{"formula": "cubic niobium metal (Nb)", "sg": "Im-3m, #229", "case": "substrate-free layer, 0.7 nm thick, parallel to the (110) plane, 3 atomic layers thick, top surface covered by an ordered hydrogen overlayer at 6.4 atoms nm⁻²", "xc": "r2SCAN meta-GGA", "density of states at the Fermi level (per atom of the conductor) [states/(eV atom)]": 1.10}
{"formula": "amorphous In₂O₃ (a-In₂O₃)", "case": "O atom (of a hydroxyl; neighbours In at 2.15 Å (which has 5 O), In at 2.17 Å (5 O), In at 2.52 Å (6 O); H at 0.989 Å; 0.99 Å from the defect) at an O vacancy holding two H (charge +2; as one H on metal and a hydroxyl; the missing O was bonded to 4 In; nearest metals In at 2.0 Å, In at 2.3 Å, In at 2.4 Å, In at 2.9 Å and In at 4.0 Å)", "xc": "r2SCAN meta-GGA", "remark": "not checked against measurements; a learned potential made the glass; without the cell's charged background, about 0.2 eV higher per unit of positive charge; with the core hole its sign may differ", "initial-state O 1s binding-energy shift (relative to its element's mean in the defect-free film) [eV]": 0.84, "initial-state O 1s binding-energy shift (relative to the same atom without the defect) [eV]": 1.53}